At the r²SCAN level, HfZrP2S2 (space group Imm2) (on the lattice of HfZrAs2S2) shows a DOS within ~0.2 eV of EF of 0.151 states/eV per atom.
At the r²SCAN level, Al2 As5 In3 (space group R3m, rhombohedral) (+1.5% uniaxial strain along [0001]) shows a unit-cell parameter a of 4.181 Å, a length of lattice vector c of 52.29 Å, a ρ of 4.865 g/cc, an average nearest-neighbor distance of 2.548 Å, a minimum distance from Al to its nearest neighbors of 2.466 Å and a longest Al bond length in the first coordination shell of 2.535 Å.